DFT results

| formula | space group | system | method | remark | lattice thermal conductivity perpendicular to the c axis at 300 K [W/(m·K)] | lattice thermal conductivity along the c axis at 300 K [W/(m·K)] |
|---|---|---|---|---|---|---|
| indium gallium zinc oxide (ZnInGaO4) | R3m | silicon atom occupying an indium lattice site (SiIn), ordered structure, +1 charge state, defect concentration 1×10²⁰ cm⁻³, electron-phonon scattering neglected | r2SCAN + T-matrix and Boltzmann transport | this method missed its lab check on dopants that give free carriers; the defect's scattering is probably a little low; the real, disordered material conducts heat much less well | 23.7 | 18.2 |